{"formula": "Rb2CaSnO4", "sg": "Pbcm, orthorhombic", "case": "(0 0 1) surface plane", "xc": "band alignment in G0W0 (on r2SCAN's bands)", "G₀W₀ ionization energy (IE) of the lowest-energy facet [eV]": 2.84, "EA (G0W0) [eV]": -2.21}
{"formula": "CsBa3(CN2)(N3)F4", "sg": "Cmme, orthorhombic", "case": "(0 0 1) surface plane", "xc": "band alignment in G0W0 (on r2SCAN's bands)", "G₀W₀ ionization energy (IE) of the lowest-energy facet [eV]": 3.39, "EA (G0W0) [eV]": -2.23}
{"formula": "double perovskite tricalcium tungstate", "case": "(0 0 1) surface plane", "xc": "band alignment in G0W0 (on r2SCAN's bands)", "remark": "from the mean of two faces 1.0 eV apart; about 0.8 eV more on a face of like energy", "G₀W₀ ionization energy (IE) of the lowest-energy facet [eV]": 6.98, "G0W0 electron affinity of the most stable surface [eV]": 1.67}
{"formula": "NaSi3BO8", "sg": "P-1, triclinic", "case": "(0 0 1) surface plane", "xc": "band alignment in G0W0 (on r2SCAN's bands)", "G₀W₀ ionization energy (IE) of the lowest-energy facet [eV]": 10.61, "EA (G0W0) [eV]": 1.53}
{"formula": "Na2Ba4O5", "sg": "P-1", "case": "(211) surface", "xc": "band alignment in G0W0 (on r2SCAN's bands)", "G₀W₀ ionization energy (IE) of the lowest-energy facet [eV]": 4.41, "EA (G0W0) [eV]": -0.35}
{"formula": "Ba2SrTeO6", "sg": "I4/m, tetragonal", "case": "(0 0 1) surface plane", "xc": "band alignment in G0W0 (on r2SCAN's bands)", "remark": "from the mean of two faces 0.5 eV apart; about 1.5 eV more on a face of like energy", "G₀W₀ ionization energy (IE) of the lowest-energy facet [eV]": 6.14, "G0W0 electron affinity of the most stable surface [eV]": -0.03}
{"formula": "Sr6CaZr(BO3)6", "sg": "R-3", "case": "(3-2-12) surface", "xc": "band alignment in G0W0 (on r2SCAN's bands)", "remark": "about 1.9 eV less on a face of like energy", "G₀W₀ ionization energy (IE) of the lowest-energy facet [eV]": 8.04, "G0W0 electron affinity of the most stable surface [eV]": 0.62}
{"formula": "Lu2BiInS6", "sg": "C2/m", "case": "(001) surface", "xc": "band alignment in G0W0 (on r2SCAN's bands)", "G₀W₀ ionization energy (IE) of the lowest-energy facet [eV]": 7.50, "EA (G0W0) [eV]": 4.65}
{"formula": "Ca2HfO4", "sg": "Pbam, orthorhombic", "case": "(1 1 1) surface plane", "xc": "G₀W₀@r2SCAN, with the vacuum from r2SCAN", "G₀W₀ ionization energy (IE) of the lowest-energy facet [eV]": 6.57, "G0W0 electron affinity of the most stable surface [eV]": 0.29}
{"formula": "CaHf2(CN2)2N2", "sg": "R-3m, rhombohedral", "case": "(01-15) surface plane", "xc": "G₀W₀@r2SCAN, with the vacuum from r2SCAN", "G₀W₀ ionization energy (IE) of the lowest-energy facet [eV]": 6.12, "EA (G0W0) [eV]": 2.25}
{"formula": "Na2SrO2", "sg": "P-3m1, trigonal", "case": "(0001) surface plane", "xc": "band alignment in G0W0 (on r2SCAN's bands)", "G₀W₀ ionization energy (IE) of the lowest-energy facet [eV]": 4.21, "EA (G0W0) [eV]": -1.03}
{"formula": "CsLiO", "sg": "Cmce, orthorhombic", "case": "(1 0 0) surface plane", "xc": "band alignment in G0W0 (on r2SCAN's bands)", "G₀W₀ ionization energy (IE) of the lowest-energy facet [eV]": 3.10, "EA (G0W0) [eV]": -1.35}